DFT results

According to r2SCAN+rVV10, a ZnSe(110) (F-43m)/AgInS2(110) (I-42d) stack has a work of separation per unit interface area of 1.10 J/m2, a closest approach of atoms across the junction of 2.29 Å and an interfacial dipole of -0.14 eV.

According to r2SCAN+rVV10 with HSE06 band edges, Cd(0001) bonded to NaF(110) has an electron injection barrier of 3.23 eV.

At the r2SCAN meta-GGA level, Sc3CoC4 on AlGaN2(0001) shows an interface energy E_int of 0.39 J/m2.

At the r2SCAN meta-GGA level, Ca3Cd on amorphous Al2O3 (remark: a learned potential made the glass) shows a vacuum work function of the electrode cleaved from the insulator of 2.799 eV.

According to r2SCAN+rVV10 with HSE06 band edges, the Zn(0001) (P63/mmc)/Sn2S3(001) (Pnma) contact (remark: this method failed a lab check: a barrier's change between two metals on one substrate) has an electron injection barrier of 0.30 eV and a hole injection barrier of 0.92 eV.

At the r2SCAN meta-GGA level, YGe on InAlP2(110) shows an interface energy E_int of -0.49 J/m2.

According to r2SCAN+rVV10 with HSE06 band edges, the Ir(100) (Fm-3m)/TiO2(112) (I41/amd) contact (remark: this method failed a lab check: a barrier's change between two metals on one substrate) has an electron injection barrier of 0.40 eV and a hole injection barrier of 3.19 eV.

At the r2SCAN with HSE06 band edges level, the ScAg/Si(110) interface (remark: this method failed its lab check) shows an electron injection barrier of 0.22 eV and a hole injection barrier of 0.90 eV.